First-principles data

Formula, Symmetry, Theory, Bulk modulus [GPa]
KCuHfTeSe2, C2/m, r2SCAN meta-GGA, 33
Nb12InPbSi4C6, P-6, r2SCAN meta-GGA, 191
LiGdHg10Se4S8, Pc, r2SCAN+rVV10, 51
SrMgSbF, R-3m, r2SCAN+rVV10, 46
Ge2Si3, P41212, r2SCAN+rVV10, 86
V4Ni12Cu3Zn, P21/m, r2SCAN meta-GGA, 217
Ba2MgSnTe4, P2/m, r2SCAN meta-GGA, 37
Tl3BiO3, P-1, r2SCAN+rVV10, 28